Task: estimate the DFT (PBEsol) result for MgZn5S6 (No. 146).
Answer: conduction-band effective mass 0.18 m0

Task: estimate the DFT (PBE) result for AlTi2VO8 (No. 82) (remark: doubtful).
Answer: conduction-band effective mass 1.35 m0

Q: What does PBE+D3(BJ) give for InGaS2 (No. 187) (-1% biaxial strain in the (0001) plane)?
A: The conduction-band effective mass is 0.17 m0.

Q: What does GFN1-xTB (tight binding) give for WMo3S8 (No. 25) (remark: doubtful: it relaxed to a cell whose proportions differ from the given one's by over 8%)?
A: The conduction-band effective mass is 0.83 m0.

Task: estimate the DFT (PBEsol) result for titania (No. 227) (+2.4% biaxial strain in the (001) plane, other dimensions held).
Answer: conduction-band effective mass 0.95 m0
In the lab, unstrained TiO2 (anatase, I41/amd) shows an electron mass of 1 m_e (single crystal).

Q: What does vdW-DF-C09 give for SnSiO4 (No. 31) (-0.5% biaxial strain in the (001) plane)?
A: The conduction-band effective mass is 0.29 m0.

Q: What does DFT (PBEsol) give for 3C-silicon carbide (No. 216) (+1.5% uniaxial strain along [110]) (remark: doubtful: the result may have an error that comes from the set-up or the analysis)?
A: The conduction-band effective mass is 0.29 m0.
As measured, unstrained SiC (cubic, F-43m) has an electron mass of 0.345 m_e (average mass at X valley).

Task: estimate the DFT (PBE) result for Pb2SbBr (No. 156).
Answer: conduction-band effective mass 0.38 m0